bare C54-TiSi2(001), surface Ti atom (bonded to 7 Si, and to O and C of the adsorbate; 0.1 Å above the adsorbate-free surface's top heavy atom) beside intact adsorbed CoCp(CO)2, coverage 0.64 per nm²
functional: r²SCAN+rVV10
remark: the thin slab distorts; the surface is metastable, as it has a lower form; at best metastable, as a reacted form is lower; a bond of the surface opens
shortest bond length Ti-Si: 2.54 Å
longest bond length Ti-Si: 2.94 Å
bond length Ti-O (to the adsorbate): 2.04 Å
bond length Ti-C (to the adsorbate): 2.18 Å